Calculated properties

With GGA-PBEsol, we obtain for rhombohedral Rb4MgP2 (space group R-3m, No. 166) a volume of 39.7 Å³ per atom.

With WC, we obtain for cubic TiAuAl (space group F-43m, No. 216) a computed band gap Eg of 0.72 eV.

Calculations on rhombohedral BaRh2Ga (space group R-3m, No. 166) with MS-PBEl yield a density of electronic states g(E) within roughly 0.2 eV on either side of the Fermi level of 0.686 states/eV per atom and an average band velocity magnitude at EF of 3.768 10⁵ m/s.

Calculations on monoclinic ordered Cs1.5Rb0.5LiP (space group Pm, No. 6) (-3% uniaxial strain along [100]) with r2SCAN meta-GGA yield a strain energy of 0.769 meV per atom and an applied uniaxial stress (σ > 0 for tension) of -0.244 GPa.

With r2SCAN+SOC, we obtain for tetragonal HfZr2Cu (space group P4/mmm, No. 123) (-0.8% biaxial strain in the (001) plane) a volume of 19.8 Å³ per atom.

With GGA-PBEsol, we obtain for orthorhombic titanium(II) sulfide (TiS) (space group Pnma, No. 62) (on the lattice of TiSe) a density of electronic states g(E) within roughly 0.4 eV on either side of the Fermi level of 0.683 states/eV per atom and a highest Γ-point phonon frequency of the simulation cell of 321.4 cm⁻¹.

With Stillinger-Weber (force field), we obtain for zinc-blende CdTe (space group F-43m) (-2% biaxial strain in the (111) plane) a strain energy of 7.117 meV per atom and an avg. in-plane stress (+ = tension) of -1.714 GPa.

Calculations on HP3-silicon disulfide with EV93 yield a computed band gap Eg of 3.63 eV.

Calculations on cubic perovskite cesium magnesium trichloride with DFT-LDA yield an orientationally averaged effective hole mass (harmonic average) of 1.256 m_e.

With DD-RSH-CAM, we obtain for 2H-SnS2 (space group P-3m1) (+1.6% uniaxial strain along [11-20]) a computed smallest direct gap of 2.927 eV. In the lab, unstrained SnS2 (CdI2 type, P-3m1) shows a smallest direct gap of 2.88 eV (single crystal, forbidden direct transitions, optical absorption).

Calculations on tetragonal AgHg2BSe4 (space group I-4, No. 82) (+0.8% biaxial strain in the (001) plane) with r2SCAN meta-GGA yield a lowest zone-centre optic mode frequency (negative when imaginary) of 13.81 cm⁻¹.

Calculations on monoclinic Cd4Hg2Se2TeS3 (space group C2, No. 5) with r2SCAN meta-GGA yield an orientationally averaged effective hole mass (harmonic average) of 0.194 m_e, a highest Γ-point phonon frequency of the simulation cell of 268.0 cm⁻¹ and an E_mix (ref. Cd2HgSeTe2 and Cd2HgSeS2, both Imm2) of 18.31 meV per atom.

Calculations on Sc3In3BN7 (space group R3m) with r2SCAN meta-GGA yield a formation energy per atom of -0.60 eV atom⁻¹.

Calculations on Y4AsBiSb2 (space group Cmmm) with DFT-LDA yield a formation energy per atom of -1.30 eV atom⁻¹.

Calculations on orthorhombic ordered Al0.5In0.5Sc (space group Pmmm, No. 47) with HSE12s yield a polycrystalline shear wave velocity of 3.443 km/s and a Debye temperature ΘD from the average sound velocity of 411.0 K.

Calculations on A15 Nb3Sn (space group Pm-3n) (+1.6% uniaxial strain along [001], other dimensions held) with WC yield a density of electronic states g(E) within roughly 0.2 eV on either side of the Fermi level of 1.387 states/eV per atom.